Calculated properties

## Sr3Ga2O6 [I4/mmm, No. 139]
r²SCAN+rVV10 results
remark: or more
effective hole mass mh* along the direction of largest mass: 50 m₀

## YAl3N4 [Cm, No. 8]
r2SCAN results
remark: or more
effective hole mass mh* along the direction of largest mass: 50 m₀

## Al10Ge2O19 [Cmc21]
r2SCAN results
remark: or more
effective hole mass mh* along the direction of largest mass: 50 m₀

## Ca2Al2O5 [Ima2]
r²SCAN+rVV10 results
remark: or more
effective hole mass mh* along the direction of largest mass: 50 m₀